Simulation summary

We ran r2SCAN+rVV10 on CaSb<sub>2</sub>Te<sub>4</sub> (R-3m) and found that its mean atoms-in-molecules (AIM) charge on Ca is 1.43 e, its mean atoms-in-molecules (AIM) charge on Sb is 0.67 e and its mean atoms-in-molecules (AIM) charge on Te is -0.70 e.
When C<sub>5</sub>H<sub>3</sub>BrOS (P2<sub>1</sub>/c) is calculated with r2SCAN+rVV10, the mean atoms-in-molecules (AIM) charge on C is 0.10 e, the mean atoms-in-molecules (AIM) charge on H is 0.12 e, the mean atoms-in-molecules (AIM) charge on O is -1.19 e, the mean atoms-in-molecules (AIM) charge on S is 0.36 e and the mean atoms-in-molecules (AIM) charge on Br is -0.02 e.
We ran r²SCAN on In<sub>3</sub>PtPd<sub>2</sub>Y<sub>3</sub> (P-62m) and found that its mean atoms-in-molecules (AIM) charge on Y is 1.69 e, its mean atoms-in-molecules (AIM) charge on Pd is -1.58 e, its mean atoms-in-molecules (AIM) charge on Pt is -1.60 e and its mean atoms-in-molecules (AIM) charge on In is -0.11 e.
We ran r²SCAN on Al<sub>5</sub>RhV (P4/mmm) and found that its mean atoms-in-molecules (AIM) charge on V is 0.44 e, its mean atoms-in-molecules (AIM) charge on Rh is -4.18 e and its mean atoms-in-molecules (AIM) charge on Al is 0.75 e.
When K2AgSbS4 (Pnn2) is calculated with r2SCAN+rVV10, the mean atoms-in-molecules (AIM) charge on K is 0.83 e, the mean atoms-in-molecules (AIM) charge on Ag is 0.40 e, the mean atoms-in-molecules (AIM) charge on Sb is 1.63 e and the mean atoms-in-molecules (AIM) charge on S is -0.92 e.
When WCs<sub>2</sub>BrF<sub>6</sub> (C2/m) is calculated with r2SCAN+U, the mean atoms-in-molecules (AIM) charge on Cs is 0.91 e, the mean atoms-in-molecules (AIM) charge on W is 3.18 e, the mean atoms-in-molecules (AIM) charge on Br is -0.82 e and the mean atoms-in-molecules (AIM) charge on F is -0.70 e.
When CuF<sub>2</sub> (C2/m) is calculated with r2SCAN+U, the mean atoms-in-molecules (AIM) charge on Cu is 1.45 e and the mean atoms-in-molecules (AIM) charge on F is -0.72 e.
When PdTa<sub>2</sub>Se<sub>4</sub>S<sub>2</sub> (C2/m) is calculated with r2SCAN+rVV10, the mean atoms-in-molecules (AIM) charge on Pd is 0.20 e, the mean atoms-in-molecules (AIM) charge on Ta is 1.89 e, the mean atoms-in-molecules (AIM) charge on Se is -0.62 e and the mean atoms-in-molecules (AIM) charge on S is -0.75 e.
When FeWTi<sub>2</sub> (P4/mmm) is calculated with r²SCAN, the mean atoms-in-molecules (AIM) charge on Ti is 1.17 e, the mean atoms-in-molecules (AIM) charge on W is -1.25 e and the mean atoms-in-molecules (AIM) charge on Fe is -1.10 e.
When TiZrSb (P4/nmm) is calculated with r²SCAN, the mean atoms-in-molecules (AIM) charge on Zr is 1.19 e, the mean atoms-in-molecules (AIM) charge on Ti is 0.75 e and the mean atoms-in-molecules (AIM) charge on Sb is -1.93 e.
We ran r²SCAN on Ti<sub>4</sub>Hf<sub>2</sub>Ge<sub>3</sub>C<sub>3</sub> (C2/c) and found that its mean atoms-in-molecules (AIM) charge on Hf is 1.74 e, its mean atoms-in-molecules (AIM) charge on Ti is 1.53 e, its mean atoms-in-molecules (AIM) charge on Ge is -1.08 e and its mean atoms-in-molecules (AIM) charge on C is -2.11 e.
We ran r²SCAN on CrMnK<sub>3</sub>O<sub>8</sub> (R3m) and found that its mean atoms-in-molecules (AIM) charge on K is 0.89 e, its mean atoms-in-molecules (AIM) charge on Mn is 2.08 e, its mean atoms-in-molecules (AIM) charge on Cr is 2.17 e and its mean atoms-in-molecules (AIM) charge on O is -0.86 e.
We ran r2SCAN+rVV10 on FeMnNiS<sub>3</sub> (P2<sub>1</sub>/m) and found that its mean atoms-in-molecules (AIM) charge on Ni is 0.40 e, its mean atoms-in-molecules (AIM) charge on Mn is 1.14 e, its mean atoms-in-molecules (AIM) charge on Fe is 0.91 e and its mean atoms-in-molecules (AIM) charge on S is -0.82 e.
When Be<sub>2</sub>HgTl<sub>2</sub>Cl<sub>6</sub> (P-1) is calculated with r2SCAN+rVV10, the mean atoms-in-molecules (AIM) charge on Tl is 0.77 e, the mean atoms-in-molecules (AIM) charge on Hg is 0.05 e, the mean atoms-in-molecules (AIM) charge on Be is 1.72 e and the mean atoms-in-molecules (AIM) charge on Cl is -0.84 e.
We ran r²SCAN on W5Si3-type Cr<sub>5</sub>Si<sub>3</sub> and found that its mean atoms-in-molecules (AIM) charge on Cr is 0.49 e and its mean atoms-in-molecules (AIM) charge on Si is -0.82 e.
When Ba<sub>2</sub>CeC<sub>3</sub>O<sub>9</sub>F (P2<sub>1</sub>/m) is calculated with r2SCAN+U, the mean atoms-in-molecules (AIM) charge on Ba is 1.70 e, the mean atoms-in-molecules (AIM) charge on Ce is 2.30 e, the mean atoms-in-molecules (AIM) charge on C is 2.35 e, the mean atoms-in-molecules (AIM) charge on O is -1.32 e and the mean atoms-in-molecules (AIM) charge on F is -0.83 e.